Computed values

According to mBJ, 2H-AuAlO$_2$ has a calculated direct band gap of 2.755 eV.